First-principles data

At the LAK + Boltzmann transport with a constant mean free path level, spinel NiCo₂S₄ (after r2SCAN structural relaxation) (remark: not checked against measurements) shows a relative resistivity change in a transverse magnetic field (orbital effect, averaged over three axes, B times mean free path of 100 T nm) of 2.5 %, a relative resistivity change in a transverse magnetic field (orbital effect, averaged over three axes, B times mean free path of 1000 T nm) of 41 %, a relative resistivity change from orbital motion in a longitudinal magnetic field, averaged over three axes at Bℓ = 100 T nm of 0.68 % and a relative resistivity change from orbital motion in a longitudinal magnetic field, averaged over three axes at Bℓ = 1000 T nm of 9.5 %.
At the r2SCAN+SOC + Boltzmann transport with a constant mean free path level, La₂Zn₃Ge₆ (space group #63) (relaxed using the r2SCAN functional, c the shortest axis and b the longest) (remark: not checked against measurements) shows a relative resistivity change in a transverse magnetic field (orbital effect, averaged over three axes, B times mean free path of 100 T nm) of 6.7 %, a relative resistivity change in a transverse magnetic field (orbital effect, averaged over three axes, B times mean free path of 1000 T nm) of 130 %, a relative resistivity change from orbital motion in a longitudinal magnetic field, averaged over three axes at Bℓ = 100 T nm of 2.3 % and a relative resistivity change from orbital motion in a longitudinal magnetic field, averaged over three axes at Bℓ = 1000 T nm of 23 %.
At the HSE06 + Boltzmann transport with a constant mean free path level, LuNiSi₂ (space group #63) (at the r2SCAN equilibrium geometry, lattice constants ordered a < c < b) (remark: not checked against measurements) shows a relative resistivity change in a transverse magnetic field (orbital effect, averaged over three axes, B times mean free path of 100 T nm) of 1.7 %, a relative resistivity change in a transverse magnetic field (orbital effect, averaged over three axes, B times mean free path of 1000 T nm) of 42 %, a relative resistivity change from orbital motion in a longitudinal magnetic field, averaged over three axes at Bℓ = 100 T nm of 0.75 % and a relative resistivity change from orbital motion in a longitudinal magnetic field, averaged over three axes at Bℓ = 1000 T nm of 15 %.
According to PBEsol + Boltzmann transport with a constant mean free path, delta-Ni₂Si (r²SCAN geometry, b < a < c setting) (remark: not checked against measurements) has a relative resistivity change in a transverse magnetic field (orbital effect, averaged over three axes, B times mean free path of 100 T nm) of 0.98 %, a relative resistivity change in a transverse magnetic field (orbital effect, averaged over three axes, B times mean free path of 1000 T nm) of 23 %, a relative resistivity change from orbital motion in a longitudinal magnetic field, averaged over three axes at Bℓ = 100 T nm of 0.64 % and a relative resistivity change from orbital motion in a longitudinal magnetic field, averaged over three axes at Bℓ = 1000 T nm of 13 %.
At the r2SCAN + Boltzmann transport with a constant mean free path level, LuRhSn (space group #189) (after r2SCAN structural relaxation) (remark: not checked against measurements) shows a relative resistivity change in a transverse magnetic field (orbital effect, averaged over three axes, B times mean free path of 100 T nm) of 1.1 %, a relative resistivity change in a transverse magnetic field (orbital effect, averaged over three axes, B times mean free path of 1000 T nm) of 28 %, a relative resistivity change from orbital motion in a longitudinal magnetic field, averaged over three axes at Bℓ = 100 T nm of 0.41 % and a relative resistivity change from orbital motion in a longitudinal magnetic field, averaged over three axes at Bℓ = 1000 T nm of 9.0 %.
At the LAK + Boltzmann transport with a constant mean free path level, RhP₃ (space group #204) (after r2SCAN structural relaxation) (remark: not checked against measurements; its Fermi surface is small, so slight doping could change this greatly) shows a relative resistivity change in a transverse magnetic field (orbital effect, averaged over three axes, B times mean free path of 100 T nm) of 2.9 %, a relative resistivity change in a transverse magnetic field (orbital effect, averaged over three axes, B times mean free path of 1000 T nm) of 170 %, a relative resistivity change from orbital motion in a longitudinal magnetic field, averaged over three axes at Bℓ = 100 T nm of 0.28 % and a relative resistivity change from orbital motion in a longitudinal magnetic field, averaged over three axes at Bℓ = 1000 T nm of 3.9 %.
At the r2SCAN + Boltzmann transport with a constant mean free path level, TaIrSi (space group #62) (r²SCAN geometry, b < a < c setting) (remark: not checked against measurements) shows a relative resistivity change in a transverse magnetic field (orbital effect, averaged over three axes, B times mean free path of 100 T nm) of 1.9 %, a relative resistivity change in a transverse magnetic field (orbital effect, averaged over three axes, B times mean free path of 1000 T nm) of 70 %, a relative resistivity change from orbital motion in a longitudinal magnetic field, averaged over three axes at Bℓ = 100 T nm of 0.87 % and a relative resistivity change from orbital motion in a longitudinal magnetic field, averaged over three axes at Bℓ = 1000 T nm of 20 %.
At the HSE06 + Boltzmann transport with a constant mean free path level, YZnSn (space group #194) (after r2SCAN structural relaxation) (remark: not checked against measurements) shows a relative resistivity change in a transverse magnetic field (orbital effect, averaged over three axes, B times mean free path of 100 T nm) of 2.0 %, a relative resistivity change in a transverse magnetic field (orbital effect, averaged over three axes, B times mean free path of 1000 T nm) of 55 %, a relative resistivity change from orbital motion in a longitudinal magnetic field, averaged over three axes at Bℓ = 100 T nm of 0.58 % and a relative resistivity change from orbital motion in a longitudinal magnetic field, averaged over three axes at Bℓ = 1000 T nm of 5.5 %.
At the PBEsol + Boltzmann transport with a constant mean free path level, Cs (space group #225) (after r2SCAN structural relaxation) (remark: not checked against measurements) shows a relative resistivity change in a transverse magnetic field (orbital effect, averaged over three axes, B times mean free path of 100 T nm) of 0.11 %, a relative resistivity change in a transverse magnetic field (orbital effect, averaged over three axes, B times mean free path of 1000 T nm) of 3.7 %, a relative resistivity change from orbital motion in a longitudinal magnetic field, averaged over three axes at Bℓ = 100 T nm of 0.18 % and a relative resistivity change from orbital motion in a longitudinal magnetic field, averaged over three axes at Bℓ = 1000 T nm of 5.2 %.
According to LAK + Boltzmann transport with a constant mean free path, LaPd (space group #63) (at the r2SCAN equilibrium geometry, lattice constants ordered a < c < b) (remark: not checked against measurements) has a relative resistivity change in a transverse magnetic field (orbital effect, averaged over three axes, B times mean free path of 100 T nm) of 1.2 %, a relative resistivity change in a transverse magnetic field (orbital effect, averaged over three axes, B times mean free path of 1000 T nm) of 30 %, a relative resistivity change from orbital motion in a longitudinal magnetic field, averaged over three axes at Bℓ = 100 T nm of 0.68 % and a relative resistivity change from orbital motion in a longitudinal magnetic field, averaged over three axes at Bℓ = 1000 T nm of 18 %.
At the HSE06 + Boltzmann transport with a constant mean free path level, LaZnSn (space group P63/mmc) (r2SCAN structure) (remark: not checked against measurements) shows a relative resistivity change in a transverse magnetic field (orbital effect, averaged over three axes, B times mean free path of 100 T nm) of 1.4 %, a relative resistivity change in a transverse magnetic field (orbital effect, averaged over three axes, B times mean free path of 1000 T nm) of 72 %, a relative resistivity change from orbital motion in a longitudinal magnetic field, averaged over three axes at Bℓ = 100 T nm of 0.17 % and a relative resistivity change from orbital motion in a longitudinal magnetic field, averaged over three axes at Bℓ = 1000 T nm of 6.2 %.
At the r2SCAN+SOC + Boltzmann transport with a constant mean free path level, Ir3Sn7 (space group Im-3m) (r2SCAN structure) (remark: not checked against measurements) shows a relative resistivity change in a transverse magnetic field (orbital effect, averaged over three axes, B times mean free path of 100 T nm) of 2.6 %, a relative resistivity change in a transverse magnetic field (orbital effect, averaged over three axes, B times mean free path of 1000 T nm) of 140 %, a relative resistivity change from orbital motion in a longitudinal magnetic field, averaged over three axes at Bℓ = 100 T nm of 0.39 % and a relative resistivity change from orbital motion in a longitudinal magnetic field, averaged over three axes at Bℓ = 1000 T nm of 4.5 %.
At the r2SCAN + Boltzmann transport with a constant mean free path level, Mg₂Ir₅B₂As (space group #127) (after r2SCAN structural relaxation) (remark: not checked against measurements) shows a relative resistivity change in a transverse magnetic field (orbital effect, averaged over three axes, B times mean free path of 100 T nm) of 4.7 %, a relative resistivity change in a transverse magnetic field (orbital effect, averaged over three axes, B times mean free path of 1000 T nm) of 76 %, a relative resistivity change from orbital motion in a longitudinal magnetic field, averaged over three axes at Bℓ = 100 T nm of 3.6 % and a relative resistivity change from orbital motion in a longitudinal magnetic field, averaged over three axes at Bℓ = 1000 T nm of 45 %.
At the LAK + Boltzmann transport with a constant mean free path level, Sc₃Ni₄Si₄ (space group #71) (r²SCAN geometry, a < b < c setting) (remark: not checked against measurements) shows a relative resistivity change in a transverse magnetic field (orbital effect, averaged over three axes, B times mean free path of 100 T nm) of 2.5 %, a relative resistivity change in a transverse magnetic field (orbital effect, averaged over three axes, B times mean free path of 1000 T nm) of 54 %, a relative resistivity change from orbital motion in a longitudinal magnetic field, averaged over three axes at Bℓ = 100 T nm of 1.3 % and a relative resistivity change from orbital motion in a longitudinal magnetic field, averaged over three axes at Bℓ = 1000 T nm of 23 %.
At the LAK + Boltzmann transport with a constant mean free path level, Lu₃Pd₄ (space group #148) (after r2SCAN structural relaxation) (remark: not checked against measurements) shows a relative resistivity change in a transverse magnetic field (orbital effect, averaged over three axes, B times mean free path of 100 T nm) of 2.5 %, a relative resistivity change in a transverse magnetic field (orbital effect, averaged over three axes, B times mean free path of 1000 T nm) of 54 %, a relative resistivity change from orbital motion in a longitudinal magnetic field, averaged over three axes at Bℓ = 100 T nm of 1.2 % and a relative resistivity change from orbital motion in a longitudinal magnetic field, averaged over three axes at Bℓ = 1000 T nm of 25 %.
At the HSE06 + Boltzmann transport with a constant mean free path level, YPd₂Ga (space group #62) (r²SCAN geometry, cell setting with c < b < a) (remark: not checked against measurements) shows a relative resistivity change in a transverse magnetic field (orbital effect, averaged over three axes, B times mean free path of 100 T nm) of 2.6 %, a relative resistivity change in a transverse magnetic field (orbital effect, averaged over three axes, B times mean free path of 1000 T nm) of 60 %, a relative resistivity change from orbital motion in a longitudinal magnetic field, averaged over three axes at Bℓ = 100 T nm of 1.3 % and a relative resistivity change from orbital motion in a longitudinal magnetic field, averaged over three axes at Bℓ = 1000 T nm of 25 %.